## AlHCl2 adsorbate on Mo(110)
rev-vdW-DF2 results
remark: this method missed its lab check on binding energies; some starts fell apart, so it may be short-lived
adsorption Gibbs free energy ΔG_ads(T, p) at T = 200 °C and p = 10 Pa, harmonic approximation: -1.34 eV
adsorption Gibbs free energy ΔG_ads(T, p) at T = 300 °C and p = 10 Pa, harmonic approximation: -1.08 eV
adsorption Gibbs free energy ΔG_ads(T, p) at T = 400 °C and p = 10 Pa, harmonic approximation: -0.83 eV

## MoOCl4* on Si-terminated t-MoSi2(112)
optB88-vdW//rev-vdW-DF2 results
remark: the same calculation in rev-vdW-DF2 missed its lab check on binding energies; the surface itself rearranges
adsorption Gibbs free energy ΔG_ads(T, p) at T = 200 °C and p = 10 Pa, harmonic approximation: -1.63 eV
adsorption Gibbs free energy ΔG_ads(T, p) at T = 300 °C and p = 10 Pa, harmonic approximation: -1.36 eV
adsorption Gibbs free energy ΔG_ads(T, p) at T = 400 °C and p = 10 Pa, harmonic approximation: -1.10 eV

## Ni(EtCp)2 adsorbed on Ni/Si-terminated NiSi(111)
r2SCAN+rVV10//rev-vdW-DF2 results
remark: the same calculation in rev-vdW-DF2 missed its lab check on binding energies
adsorption Gibbs free energy ΔG_ads(T, p) at T = 200 °C and p = 10 Pa, harmonic approximation: -0.39 eV
adsorption Gibbs free energy ΔG_ads(T, p) at T = 300 °C and p = 10 Pa, harmonic approximation: -0.05 eV
adsorption Gibbs free energy ΔG_ads(T, p) at T = 400 °C and p = 10 Pa, harmonic approximation: 0.28 eV

## CH3CH2CH3* on Si-terminated t-WSi2(112)
optB88-vdW//rev-vdW-DF2 results
remark: the same calculation in rev-vdW-DF2 missed its lab check on binding energies
adsorption Gibbs free energy ΔG_ads(T, p) at T = 200 °C and p = 10 Pa, harmonic approximation: 0.67 eV
adsorption Gibbs free energy ΔG_ads(T, p) at T = 300 °C and p = 10 Pa, harmonic approximation: 0.88 eV
adsorption Gibbs free energy ΔG_ads(T, p) at T = 400 °C and p = 10 Pa, harmonic approximation: 1.08 eV

## SiO* on Si-terminated PtSi(011) (setting with b < a < c)
optB88-vdW//rev-vdW-DF2 results
remark: the same calculation in rev-vdW-DF2 missed its lab check on binding energies
adsorption Gibbs free energy ΔG_ads(T, p) at T = 200 °C and p = 10 Pa, harmonic approximation: -1.32 eV
adsorption Gibbs free energy ΔG_ads(T, p) at T = 300 °C and p = 10 Pa, harmonic approximation: -1.07 eV
adsorption Gibbs free energy ΔG_ads(T, p) at T = 400 °C and p = 10 Pa, harmonic approximation: -0.82 eV

## Ir(Me-amd)(CO)2 adsorbed on Ir(111), Me-amd: N,N'-dimethylacetamidinate
RPBE//rev-vdW-DF2 results
remark: the same calculation in rev-vdW-DF2 missed its lab check on binding energies
adsorption Gibbs free energy ΔG_ads(T, p) at T = 200 °C and p = 10 Pa, harmonic approximation: 0.02 eV
adsorption Gibbs free energy ΔG_ads(T, p) at T = 300 °C and p = 10 Pa, harmonic approximation: 0.33 eV
adsorption Gibbs free energy ΔG_ads(T, p) at T = 400 °C and p = 10 Pa, harmonic approximation: 0.63 eV

## ring fragment cyclo[CH(SiH3)CHCHCHCH] bound to the Si-terminated (111) surface of C54-type TiSi2
optB88-vdW//rev-vdW-DF2 results
remark: the same calculation in rev-vdW-DF2 missed its lab check on binding energies; some starts fell apart, so it may be short-lived
adsorption Gibbs free energy ΔG_ads(T, p) at T = 200 °C and p = 10 Pa, harmonic approximation: 0.62 eV
adsorption Gibbs free energy ΔG_ads(T, p) at T = 300 °C and p = 10 Pa, harmonic approximation: 0.87 eV
adsorption Gibbs free energy ΔG_ads(T, p) at T = 400 °C and p = 10 Pa, harmonic approximation: 1.13 eV

## RhI3 adsorbate on Rh(111)
RPBE//rev-vdW-DF2 results
remark: the same calculation in rev-vdW-DF2 missed its lab check on binding energies
adsorption Gibbs free energy ΔG_ads(T, p) at T = 200 °C and p = 10 Pa, harmonic approximation: -2.90 eV
adsorption Gibbs free energy ΔG_ads(T, p) at T = 300 °C and p = 10 Pa, harmonic approximation: -2.61 eV
adsorption Gibbs free energy ΔG_ads(T, p) at T = 400 °C and p = 10 Pa, harmonic approximation: -2.32 eV

## cyclo[C(CH2CH3)CH2CH2CH2CH] adsorbed on Ru(10-11)
rev-vdW-DF2 results
remark: this method missed its lab check on binding energies
adsorption Gibbs free energy ΔG_ads(T, p) at T = 200 °C and p = 10 Pa, harmonic approximation: -0.41 eV
adsorption Gibbs free energy ΔG_ads(T, p) at T = 300 °C and p = 10 Pa, harmonic approximation: -0.12 eV
adsorption Gibbs free energy ΔG_ads(T, p) at T = 400 °C and p = 10 Pa, harmonic approximation: 0.17 eV

## Ni(iPr-amd)2 adsorbed on Si-terminated NiSi2(111), iPr-amd: N,N'-diisopropylacetamidinate
r2SCAN+rVV10//rev-vdW-DF2 results
remark: the same calculation in rev-vdW-DF2 missed its lab check on binding energies
adsorption Gibbs free energy ΔG_ads(T, p) at T = 200 °C and p = 10 Pa, harmonic approximation: -1.58 eV
adsorption Gibbs free energy ΔG_ads(T, p) at T = 300 °C and p = 10 Pa, harmonic approximation: -1.22 eV
adsorption Gibbs free energy ΔG_ads(T, p) at T = 400 °C and p = 10 Pa, harmonic approximation: -0.86 eV

## WBr4 adsorbate on W(110)
r2SCAN+rVV10//rev-vdW-DF2 results
remark: the same calculation in rev-vdW-DF2 missed its lab check on binding energies; some starts fell apart, so it may be short-lived
adsorption Gibbs free energy ΔG_ads(T, p) at T = 200 °C and p = 10 Pa, harmonic approximation: -4.69 eV
adsorption Gibbs free energy ΔG_ads(T, p) at T = 300 °C and p = 10 Pa, harmonic approximation: -4.39 eV
adsorption Gibbs free energy ΔG_ads(T, p) at T = 400 °C and p = 10 Pa, harmonic approximation: -4.10 eV

## HMe-amd adsorbed on Al/Rh-terminated RhAl(110), HMe-amd: N,N'-dimethylacetamidine
optB88-vdW//rev-vdW-DF2 results
remark: the same calculation in rev-vdW-DF2 missed its lab check on binding energies
adsorption Gibbs free energy ΔG_ads(T, p) at T = 200 °C and p = 10 Pa, harmonic approximation: 0.14 eV
adsorption Gibbs free energy ΔG_ads(T, p) at T = 300 °C and p = 10 Pa, harmonic approximation: 0.46 eV
adsorption Gibbs free energy ΔG_ads(T, p) at T = 400 °C and p = 10 Pa, harmonic approximation: 0.78 eV